Computed values

With r2SCAN0, we obtain for orthorhombic perovskite ErAlO3 (remark: 4f levels left out) a computed band gap of 8.97 eV. Calculations on monoclinic Na12Nb4O15(O2) [Cm] with DFT-HSE06 yield a computed band gap of 4.72 eV. With DFT-r2SCAN, we obtain for monoclinic Al8Sb2Te9 [P21] a computed band gap of 1.58 eV. With DFT-HSE06, we obtain for trigonal GeSb4Se7 [P-3m1] a computed band gap of 0.26 eV. Calculations on Mg9Zn2As4Te5 [R-3m] with r2SCAN+rVV10 yield a computed band gap of 0.96 eV. With DD-r2SCANH, we obtain for δ-AlO(OH) [Pmn21] a computed band gap of 9.99 eV. With DFT-r2SCAN, we obtain for tetragonal Sr5Ge3H [I4/mcm] a computed band gap of 0.00 eV. Calculations on orthorhombic Hf3O3N2 [Cmcm] with DFT-HSE06 yield a computed band gap of 4.58 eV. With DFT-HSE06, we obtain for Li2MgSiTe2Se2 [Pc] a computed band gap of 3.00 eV. With DFT-HSE06, we obtain for hexagonal HgW2Se2S2 [P63/mmc] a computed band gap of 0.74 eV. With DFT-r2SCAN, we obtain for triclinic Zr12O23 [P1] a computed band gap of 1.44 eV. Calculations on rhombohedral BaCa2(AsO4)2 [R-3] with DFT-HSE06 yield a computed band gap of 6.02 eV.